DFT results

AM05 run on WTa(010) surface in Cmmm, film thickness 13.8 Å (remark: doubtful: it includes the strain energy of another functional's geometry) finished: surface energy = 3.02 J/m2
PBE run on rutile tin(IV) oxide(001) surface, film thickness 6.4 Å (remark: doubtful: it includes the strain energy of another functional's geometry) finished: surface energy = 1.63 J/m2
MACE-MPA-0 (machine-learned potential) run on IrGe(001) surface in Pnma, film thickness 6.3 Å finished: surface energy = 1.34 J/m2
PET-OMat-S (machine-learned potential) run on RhNiAl2 in P4/mmm, (110) surface, 4.2 Å film finished: surface energy = 1.66 J/m2